Formula; Symmetry; Case; Theory; Remark; Isotropic hyperfine constant a(⁷Li) [MHz]; Anisotropic ⁷Li hyperfine constant b (A∥ = a + 2b) [MHz]; Nuclear quadrupole coupling constant of lithium-7 [MHz]; net unpaired spin inside the atomic Voronoi polyhedron [electrons]
InGaZnO₄; P2/m; W substituting for In neighboring Li substituting for Zn, Ga and Zn ordered in rows, charge +1, spin 1/2, on the In site with 6 O at a mean 2.19 Å, about C1 symmetry, nucleus: Li with 5 O at 1.93 to 2.23 Å, part of the defect, 3.62 Å from the atom with the most spin; DD-PBE0 on HSE06 geometries; sensitive to the k-mesh; -0.02; 0.55; -0.13; 0.000
monoclinic Ga₂O₃; -; Li substituting for Ga neighboring Ca substituting for Ga, charge -2, spin 1/2, on the Ga site with 4 O at a mean 1.84 Å and the Ga site with 6 O at a mean 2.00 Å, about C1 symmetry, nucleus: Li with 4 O at 1.84 to 1.95 Å, part of the defect, 1.95 Å from the atom with the most spin; DD-PBE0 on HSE06 geometries; -; -1.90; 3.39; -0.18; 0.001
wurtzite AlN; P63mc; Hf on Al's site next to Li on Al's site, charge +1, spin 1, about Cs symmetry, nucleus: Li with 4 N at 1.93 to 2.14 Å, part of the defect, 2.14 Å from the atom with the most spin; r2SCAN on HSE06 geometries; -; 0.49; -1.87; 0.27; 0.078